Simulation summary

Crystal & Symmetry & Case & Functional & Work function [eV] \\
\hline
Mo$_{2}$TaTi$_{2}$ & R-3m, No. 166 & (0001) surface plane, film thickness 9.2 Å & SCAN+rVV10 & 3.79 \\
AuInZr & F-43m, No. 216 & (110) surface plane, film thickness 15.9 Å & GGA-PBEsol & 4.12 \\